Computed values

(11-20)-oriented ScCu<sub>4</sub>P<sub>2</sub> surface [R-3m], film thickness 7.8 Å by PBEsol -> surface energy γ 1.30 J m-2
Hf3TiBi2P2 [P3m1], (11-20) surface, 3.8 Å film by r2SCAN -> electronic density of states near the Fermi level (within about 0.2 eV) 0.569 states/eV per atom
NaH<sub>4</sub>AsO<sub>5</sub> [P2<sub>1</sub>/m], N<sub>O</sub> defect (next to 1 As and 3 H), 5% N substitution by PBEsol (remark: doubtful: the cells may differ in a second way, such as a distortion that only some of them made, so their differences needn't come from the stated change) -> a 5.474 Å, unit-cell edge length b 7.148 Å, cell parameter along the c axis 5.847 Å, average distance from the dopant site to its 4 nearest neighbors 1.465 Å, atomic volume change ΔΩ/Ω<sub>0</sub> 0.276 %
YNiSn [P-62m] by PBEsol (remark: without LO-TO splitting) -> highest-frequency Γ mode without LO–TO splitting 214 cm⁻¹
zinc-blende GaN, Ru<sub>Ga</sub> defect, site fraction 1/16 by PBEsol -> total spin magnetic moment of the cell 0.926 μ_B, largest single-site spin moment (m<sub>max</sub>) 0.367 μ_B
chalcopyrite CdSiSb<sub>2</sub> by PBEsol (remark: doubtful: the gap is so narrow that the bands may be inverted) -> electron effective mass 0.02 m0
Ti<sub>4</sub>C<sub>3</sub>Bi [R-3m] by r2SCAN+SOC -> calculated bandgap 0.00 eV
TaSi<sub>4</sub>C<sub>5</sub> [P3m1], Sb<sub>Ta</sub> defect, site fraction 1/4 by HSE03 -> electronic density of states near the Fermi level (within about 0.4 eV) 0.152 states/eV per atom
ordered W<sub>0.25</sub>Mo<sub>0.75</sub>S<sub>1.5</sub>Te<sub>0.5</sub> [Pm], V<sub>Mo</sub><sup>0</sup> defect (site 3 of 3), 24-atom supercell, elemental reference states by LDA (remark: doubtful: it includes the strain energy of another functional's geometry) -> E<sub>form</sub> 5.27 eV
SrAuP [I41md], (100) surface, 6.4 Å film by r2SCAN -> avg. NN distance r<sub>NN</sub> 2.625 Å, separation of the film's two opposite outermost atomic planes 4.815 Å, minimum interatomic distance 2.345 Å
Sc<sub>2</sub>CF<sub>2</sub> [P-3m1] by r2SCAN+rVV10 (remark: doubtful) -> direction-averaged hole mass m<sub>h</sub> (harmonic mean) 1.094 m0
TiCoNiCu [F-43m] by r2SCAN+rVV10 -> electronic density of states near the Fermi level (within about 0.4 eV) 0.537 states/eV per atom
(110)-oriented TaNbCrFe surface [P4mm], film thickness 6.5 Å by r2SCAN -> surface energy γ 2.55 J m-2
ScIn3Ga2N6 [P3m1], neutral N vacancy (site 3 of 6), 36-atom cell by r2SCAN+D3(BJ)-ATM (remark: doubtful: the moment doesn't fit the electron count, so bands are partly filled on this k-mesh) -> total spin magnetic moment of the cell 0.875 μ_B, largest single-site spin moment (m<sub>max</sub>) 0.075 μ_B
Al3BNP3 [Cm], (010) surface, 8.7 Å film by PBEsol -> conduction band minimum below the vacuum level 4.54 eV
CaScAu<sub>4</sub>Al<sub>2</sub> [R-3m], Sc<sub>Ca</sub><sup>0</sup> defect, 32-atom supercell, elemental reference states by MACE-MPA-0 (machine-learned potential) -> E<sub>form</sub> -0.22 eV